Computed values

crystal & space group & case & theory & result \\
\hline
cubic Co8 Fe3 Si5 & Pm$\bar{3}$m & - & DFT (PBE) & magnetic moment 1.12 μB per atom \\
rhombohedral Cr1 Ga1 O3 & R3c & - & DFT (PBE) & volume 10.0 Å³ per atom \\
MnInFeO4 & Imma & - & PBE+U & magnetic moment 0.00 μB per atom \\
orthorhombic C4 Ta2 Ti1 V1 & Pmmm & ε$_{biax}$ = +1.6% in the (010) plane & PET-OMat-S (machine-learned potential) & volume 10.8 Å³ per atom \\